Compound, System, Theory, Remark, Segregation energy from a substitutional site in bulk Mo (negative if bound) (most stable site) [eV]
Mn segregated at the Σ9 (114)[1-10] symmetric tilt grain boundary in bcc Mo, Γ = 1/0.84 atoms/nm², PBEsol, the same calculation in r2SCAN missed its lab check, -1.14